compound, symmetry, case, theory, remark, result
YCo2Zn, R3m, -, optB86b-vdW, -, DOS within ~0.2 eV of E_F 1.069 states/eV per atom; Fermi velocity averaged over the Fermi surface 2.176 10⁵ m/s; degree of spin polarisation around E_F -38.07 %; maximum atom-resolved spin moment 1.172 μB
Zr2PdN, R-3m, same cell size and shape as Ti2PdN, HSE12+SOC, -, computed bandgap 0.00 eV
Mg2Sn3S3Se2, R-3m, -, PBEsol, -, formation energy -0.77 eV/atom
CdPbF6, R-3, same cell size and shape as CdRhF6, r2SCAN, without LO-TO splitting, maximum zone-center phonon frequency (no LO-TO splitting) 557 1/cm
Ca2MgNAs, P4/mmm, -, r2SCAN, -, V/N 19.2 Å3/atom
CaLaPd2As2, P-3m1, -, r2SCAN+SOC, -, V/N 21.9 Å3/atom
V4SnB2Se, P-6m2, -, MS2, -, DOS within ~0.2 eV of E_F 0.551 states/eV per atom
Cu5SnSb, P4/mmm, -, PET-OMat-S (machine-learned potential), -, bulk modulus 92 GPa